First-principles data

r2SCAN predicts that Ba2Sn2Te in I4/mmm has a compression modulus of 32 GPa.

r2SCAN gives intermetallic Lu2MoFe3 in R-3m a compression modulus of 114 GPa.